We ran HSE06 on P on Si's site with added H near the interface of nitrided SiO2 on the polar faces of 4H-SiC (d = 3.3 Å into 4H-SiC, interface 1, 4H-SiC (0001) (Si face)/nitrided SiO2) (remark: one site in one model; shallow levels aren't counted; the passivant doesn't stay bonded at the defect; its depth differs with its charge) and found that its equilibrium defect charge at E_F − E_V = 0, referenced to the 4H-SiC valence band is 2 e and its stable charge state at the CBM of 4H-SiC is 0.00 e.